Calculated properties

Compound & System & Theory & Remark & ΔE‡ (from the adsorbed state) [eV] & Apparent activation energy relative to the separated reactants [eV] \\
\hline
Si0.5Ge0.5(100)-2×1 surface with one hydrogen atom bonded to each end of every dimer & reaction GeCl4 → GeCl3* + Cl*, A = 1.22 nm² per cell & r2SCAN+rVV10 & this method missed its lab check on barriers; one random arrangement of the alloy; other bonds change too & 1.58 & 1.22 \\